Simulation summary

Calculations on O<sub>N</sub> (site 6 of 6) in Ta<sub>3</sub>Mo<sub>2</sub>CrN<sub>6</sub> (space group P3m1) (5.56% O-doped) with GGA-PBEsol yield a lattice parameter a of 2.849 Å, a lattice constant c of 16.96 Å, an average nearest-neighbor distance at the 6-coordinate dopant site of 2.240 Å and a relative variation of the volume per atom of 0.149 %. With GGA-PBE, we obtain for Sn3Ge3Si4 (space group Cm) a lattice parameter a of 7.238 Å, a lattice constant b of 4.206 Å, a lattice constant c of 17.21 Å, a mass per unit volume of 4.393 g/cm³, a mean nearest-neighbour distance of 2.509 Å and an avg. distance from Sn to its 4 NNs of 2.613 Å.